Compound & Symmetry & Case & Theory & Result \\
\hline
BaCa2MgSi2O8 & P-3 & S substituting for O (4-fold site), 12.5% S & GW (G₀W₀@r2SCAN) & theoretical largest spacing between adjacent energy levels near the Fermi level 6.596 eV; theoretical HOMO-LUMO gap 6.596 eV \\
monoclinic In$_{5}$GaP$_{4}$Sb$_{2}$ & Pm, monoclinic & Al at the In position (site 1 of 5), 1 of 10 replaced & HSE06 & theoretical largest spacing between adjacent energy levels near the Fermi level 0.383 eV; theoretical HOMO-LUMO gap 0.383 eV \\
monoclinic Sr$_{2}$TiPbO$_{6}$ & P2$_{1}$/c, monoclinic & neutral Pb vacancy, simulation box of 40 atoms & DD-RSH-CAM & theoretical largest spacing between adjacent energy levels near the Fermi level 3.565 eV; theoretical HOMO-LUMO gap 3.565 eV; cell spin magnetic moment 4 μB; maximum atom-resolved spin moment 0.859 μB \\
trigonal ordered Hf$_{0.75}$Zr$_{0.25}$S$_{1.75}$Se$_{0.25}$ & P3m1, trigonal & Te at the S position (site 1 of 7), 1 of 28 replaced & HSE06+D3(BJ) & theoretical largest spacing between adjacent energy levels near the Fermi level 1.021 eV; theoretical HOMO-LUMO gap 1.021 eV \\